Computed values

## diamond-cubic germanium, phosphorus interstitial, defect charge of -1
DFT-PBEsol results
remark: rough, as its electronic state depends on the k-points
P–Ge interatomic distance (2 closest Ge neighbours): 2.26 Å
interatomic distance r(P–Ge) to the 3rd through 4th closest Ge atoms: 2.71 Å
distance from P to each of its 5th through 6th closest Ge neighbors: 2.92 Å